Calculated properties

| Formula | Case | Method | Remark | Quadrupole coupling C_Q of ¹¹⁵In [MHz] |
|---|---|---|---|---|
| amorphous In-Zn-O with In:Zn = 5:1 | In atom (bonded to 5 O at 2.07 to 2.29 Å), defect-free, quenched sample 4 | LAK on r2SCAN geometries | such values missed their lab check, which had only other elements; a learned potential made the glass; the sign means little, as η is near 1 | -136 |
| a-In–Ga–Zn–O with cation ratio In:Ga:Zn = 5:1:3 | In atom (bonded to 5 O at 2.07 to 2.29 Å) (the higher in coupling of 2 such), defect-free, quenched sample 6 | r2SCAN with semicore states | such values missed their lab check, which had only other elements; a learned potential made the glass | 218 |
| a-In–Ga–Zn–O with cation ratio In:Ga:Zn = 3:2:1 | In atom (bonded to 5 O; 3.78 Å from the defect) at an O vacancy (charge 0; the missing O was bonded to 1 In and 2 Ga; nearest metals Ga at 1.5 Å, Ga at 1.7 Å, In at 2.7 Å, Ga at 3.3 Å and Zn at 3.6 Å) | LAK on r2SCAN geometries | such values missed their lab check, which had only other elements; a learned potential made the glass; the sign means little, as η is near 1 | -195 |
| amorphous In-Ga-Zn oxide (In:Ga:Zn = 10:1:1) | In atom (bonded to 6 O at 2.08 to 2.46 Å), defect-free, quenched sample 7 | LAK on r2SCAN geometries | such values missed their lab check, which had only other elements; a learned potential made the glass | -232 |